An In atom (bonded to 4 O; to 5 O without the defect; 2.33 Å from the defect) at an O vacancy (charge +2; the missing O was bonded to 2 In and 2 Zn; nearest metals In at 2.2 Å, Zn at 2.2 Å, In at 2.3 Å, Zn at 2.8 Å and Zn at 3.4 Å) in a-In-Zn-O (cation ratio In:Zn = 1:2) was studied in LAK on r²SCAN geometries (remark: such values missed their lab check, which had only other elements; a learned potential made the glass), where its quadrupole coupling constant C_Q of ¹¹⁵In equals -255 MHz. Within r²SCAN, an In atom (bonded to 5 O; to 6 O without the defect; 3.79 Å from the defect) at an O vacancy with one H 2.3 Å away (charge -1; as H on metal; the missing O was bonded to 3 In and 1 Ga; the metals nearest to the vacant site are In at 1.9 Å, In at 1.9 Å, Ga at 2.1 Å, In at 2.6 Å and Ga at 3.6 Å) in amorphous InGaZnO4 (remark: such values missed their lab check, which had only other elements; a learned potential made the glass; it may ionize in a larger cell; metals trap two of the electrons, and in HSE06 such forms are almost never as stable as charge +1) is found to have a quadrupole coupling constant C_Q of ¹¹⁵In of 136 MHz and an EFG tensor asymmetry of 0.44. An In atom (bonded to 5 O; to 6 O without the defect; 2.64 Å from the defect) at an O vacancy (charge +2; the missing O was bonded to 3 In; nearest metals In at 2.5 Å, In at 2.6 Å, In at 2.6 Å, In at 3.4 Å and In at 3.4 Å) in a-In-Zn-O (cation ratio In:Zn = 5:1) was studied in HSE06 on r²SCAN geometries (remark: such values missed their lab check, which had only other elements; a learned potential made the glass), where its quadrupole coupling constant C_Q of ¹¹⁵In equals -261 MHz. An In atom (bonded to 5 O; to 6 O without the defect; 3.39 Å from the defect) at interstitial H (charge -1; as a hydroxyl; nearest metals Zn at 2.3 Å, Zn at 2.4 Å, Zn at 2.5 Å, Zn at 2.6 Å and In at 2.8 Å) in amorphous mixed oxide of indium, gallium and zinc in the atomic proportions 2:1:3 was studied in HSE06 on r²SCAN geometries (remark: such values missed their lab check, which had only other elements; a learned potential made the glass; metals trap two of the electrons, and in HSE06 such forms are almost never as stable as charge +1; includes a lasting rearrangement of the glass), where its quadrupole coupling constant C_Q of ¹¹⁵In equals 244 MHz. An In atom (bonded to 5 O; 3.87 Å from the defect) at an O vacancy (charge +2; the missing O was bonded to 2 In and 1 Zn; nearest metals In at 2.4 Å, Zn at 2.5 Å, In at 2.6 Å, In at 3.3 Å and In at 3.6 Å) in amorphous mixed oxide of indium, gallium and zinc in the atomic proportions 10:1:1 was studied in HSE06 on r²SCAN geometries (remark: such values missed their lab check, which had only other elements; a learned potential made the glass; the structure isn't a minimum in HSE06; includes a lasting rearrangement of the glass), where its quadrupole coupling constant C_Q of ¹¹⁵In equals 291 MHz. Within HSE06 on r²SCAN geometries, an In atom (neighbours O at 2.01, 2.10, 2.11 and 2.13 Å; nearest metal In at 3.19 Å; 2.47 Å from the defect) at an O vacancy (charge +2; the missing O was bonded to 4 In; nearest metals In at 2.3 Å, In at 2.4 Å, In at 2.5 Å, In at 2.8 Å and Zn at 3.4 Å) in a-In-Zn-O (cation ratio In:Zn = 2:1) (remark: such values missed their lab check, which had only other elements; a learned potential made the glass) is found to have a quadrupole coupling constant C_Q of ¹¹⁵In of -244 MHz and an EFG tensor asymmetry of 0.88. An In atom (neighbours O at 2.10, 2.19, 2.20 and 2.39 Å; H at 1.75 Å; nearest metal In at 3.41 Å; 1.75 Å from the defect) at an O vacancy with one H 2.8 Å away (charge -1; as H on metal; the missing O was bonded to 4 In; the metals nearest to the vacant site are In at 1.8 Å, In at 2.1 Å, In at 2.1 Å, In at 2.6 Å and In at 3.7 Å) in glassy In₂O₃ was studied in r²SCAN (remark: such values missed their lab check, which had only other elements; a learned potential made the glass; it may ionize in a larger cell; metals trap two of the electrons, and in HSE06 such forms are almost never as stable as charge +1; the sign means little, as η is near 1), where its quadrupole coupling constant C_Q of ¹¹⁵In equals -442 MHz and its EFG tensor asymmetry equals 0.92. An In atom (bonded to 5 O; 3.56 Å from the defect) at an O vacancy (charge +2; the missing O was bonded to 1 In and 2 Ga; nearest metals Ga at 2.1 Å, In at 2.3 Å, Ga at 2.4 Å, Ga at 3.0 Å and In at 3.5 Å) in a-In-Ga-O (cation ratio In:Ga = 1:1) was studied in LAK on r²SCAN geometries (remark: such values missed their lab check, which had only other elements; a learned potential made the glass), where its quadrupole coupling constant C_Q of ¹¹⁵In equals -240 MHz.